Computed values

Formula	Symmetry	Theory	Birefringence	Refractive index
lutetium tungsten oxide (Lu$_{6}$WO$_{12}$)	R$\bar{3}$, rhombohedral	r²SCAN, of the electrons alone, at long wavelengths	0.046	2.096
russellite Bi$_{2}$O$_{6}$W	-	r²SCANh, of the electrons alone, at long wavelengths	0.047	2.318
barium zinc oxide (BaZnO$_{2}$)	P3$_{1}$21, trigonal	r²SCAN, of the electrons alone, at long wavelengths	0.011	1.968
distorted infinite-layer CaFeO$_{2}$	-	HSE06, on the structure from r²SCAN, of the electrons alone, at long wavelengths	0.166	2.172